Formula & Space group & Case & Functional & Remark & Result \\
\hline
gaseous Rh(allyl)(CO)3 & - & name: (allyl)tricarbonylrhodium & binary-encounter-Bethe (BEB) theory on Hartree-Fock orbitals with an ωB97M-V threshold & not checked against measurements; Hartree-Fock's electronic state may differ from DFT's & total electron-impact ionization cross section at 8 eV 0.00925 Å²; total electron-impact ionization cross section at 10 eV 0.375 Å²; total electron-impact ionization cross section at 12 eV 1.11 Å²; total electron-impact ionization cross section at 15 eV 2.59 Å²; total electron-impact ionization cross section at 20 eV 5.80 Å²; total electron-impact ionization cross section at 30 eV 12.0 Å² \\
diamond cubic Si & - & substitutional iron dopant, charge 0, spin 2, about Cs symmetry, nucleus: Si with 4 Si at 2.33 to 2.36 Å, 3.9 Å from the atom with the most spin, mean of 2 alike & DD-PBE0 on HSE06 geometries & the isotropic part lacks core polarization & isotropic ²⁹Si hyperfine coupling a -4.53 MHz; axial ²⁹Si hyperfine coupling b (A∥ = a + 2b) -1.05 MHz \\
amorphous InGaZnO4 of low density (4.75 g/cm³) & - & Ga atom (neighbours O at 1.83, 1.89, 1.90, 2.02 and 2.12 Å; nearest metal Zn at 2.90 Å), defect-free, quenched sample 6 & r²SCAN ΔSCF & not checked against measurements; a learned potential made the glass & core-level Ga 2p binding-energy shift (relative to its element's mean in the defect-free film) -0.15 eV \\
Sr-doped polar orthorhombic ZrO₂ (Pca2₁) with Sr on 3.12% of cation sites and charge-compensating vacancies on 1.56% of O sites & - & -1% biaxial strain relative to the polar phase's (111) plane, lowest-energy orientation for this phase, one Zr₃₁SrO₆₃ SQS cell & r2SCAN & not checked against measurements & calculated band gap (counting any defect levels) 4.01 eV \\
gaseous Al(NCO)2⁻ & - & singlet, anion of: bis(isocyanato)aluminium & ωB97X-D3(BJ) & - & zero-point energy 0.709 eV; lowest harmonic wavenumber 37 cm-1; highest harmonic wavenumber 2327 cm-1 \\
a-InGaZnO (In:Ga:Zn = 3:1:1) & - & In atom (bonded to 6 O at 2.11 to 2.37 Å), defect-free quenched configuration #4 & HSE06 on r²SCAN geometries & such values missed their lab check, which had only other elements; a learned potential made the glass & quadrupole coupling C_Q of ¹¹⁵In 174 MHz \\
Si₄O₅N₂ glass & - & reaction Si-O + NH3 → Si-NH2 + H-O of one molecule with one Si-O bond, one bond chosen as representative, 1.61 Å long, coordination 3 O + 1 N at the attacked Si and 2 Si at the leaving O, angle at that O 131° & PBE0-D3(BJ) on r²SCAN+rVV10 geometries & the same calculation in r2SCAN+rVV10 missed its lab check on reaction energies; a learned potential made the glass; the attacked bond doesn't fully break & reaction energy (from the free gas and the empty glass, negative if favourable) 1.53 eV \\
Co(CH3NC(CH3)NCH2)(Me-amd) adsorbed on Co(0001) & - & Me-amd: N,N'-dimethylacetamidinate & optB88-vdW//rev-vdW-DF2 & the same calculation in rev-vdW-DF2 missed its lab check & formation energy (against Co(s), CH4(g), NH3(g) and H2(g)) 7.51 eV \\
reaction Ru(C2H5)Cp(CO)2* + O* → Ru(cyclo[CCHCHCHCH])(C2H5)(CO)2* + OH* on Ru(10-15) & - & - & rev-vdW-DF2 & this method puts whole depositions too far uphill & reaction energy (each species adsorbed separately) -1.17 eV \\
one Ga atom on free-standing monolayer h-BN with a six-atom hole (one ring) whose 6 rim atoms each carry one H & - & - & HSE06+rVV10 on r²SCAN+rVV10 geometries & not checked against measurements & barrier to pass through the sheet from where it lands 0.97 eV; barrier to pass through the sheet from its deepest site 1.14 eV \\
free pair of neutral bismuth atoms & - & lowest-energy state found, separate α and β spatial orbitals & scalar-relativistic r²SCAN & - & net number of unpaired spins (2 Å apart) 0.00; net number of unpaired spins (2.2 Å apart) 0.00; net number of unpaired spins (2.4 Å apart) 0.00 \\
Rh & Fm3̄m, #225 & substitutional copper dopant & r²SCAN + defect scattering theory & - & residual resistivity in the dilute limit 2.53 μΩ cm per at.% \\